First-principles data

Within DFT (r2SCAN), B2 IrAl is found to have a phonon-limited resistivity at 300 K along the best direction in r2SCAN of 3.28 μΩ cm, a ratio of the highest to the lowest resistivity by direction in r2SCAN of 1, a phonon-limited resistivity at 77 K by Ziman's formula in r2SCAN of 0.48 μΩ cm, a rise of the phonon-limited resistivity with temperature at 300 K in r2SCAN of 0.384 % per K, a Drude lifetime of the electrons at 300 K in r2SCAN of 78.6 fs and a plasma energy in r2SCAN of 4.36 eV.